DFT results

With HSE (25% exact exchange, 33% in cubic BN) defect energies in mass action, we obtain for 1700 °C-grown diamond (C) B-doped to 10^19.7 cm⁻³ a log₁₀(p/cm⁻³) of 18.20 and a dopant supersaturation of -0.0899 eV.
Calculations on 10^18.3 cm⁻³ Zn-doped GaAs from growth at 800 °C and anion share 0.94 with VASP (PBEsol with hybrid band edges) yield a log₁₀(p/cm⁻³) of 18.27, a log₁₀ solid solubility (cm⁻³) of 20.03 and a dopant supersaturation of -0.743 eV.